Q: What does LDA give for Pt2Cr [Immm, #71] (remark: not the ground state; doubtful)?
A: The electronic DOS in a window of about ±0.2 eV centered on the Fermi energy is 0.873 states/eV per atom and the Fermi velocity averaged over the Fermi surface is 3.620 10⁵ m/s.